Calculated properties

## intermetallic ZrCoNi$_2$Al$_4$ (space group P4/mmm), in the TiCoNi$_2$Al$_4$ lattice
MS-B86bl results
density of states within about 0.2 eV of the Fermi level: 0.457 states/eV per atom

## Cu$_2$SiSe$_3$ (space group P2$_1$/c), +1.5% equibiaxial strain in (001)
r2SCAN results
hole mass (harmonic mean over directions): 1.285 m_e

## Mg3Y4Ag (space group P4/mmm), -1.5% biaxial strain in the (110) plane
r2SCAN results
density of states within about 0.2 eV of the Fermi level: 0.957 states/eV per atom
energy relative to the unstrained cell: 3.937 meV/atom
mean in-plane stress, positive in tension: -1.664 GPa

## tantalum phosphide (space group Fm$\bar{3}$m)
PET-OMat-S (machine-learned potential) results
elastic Debye temperature: 341.4 K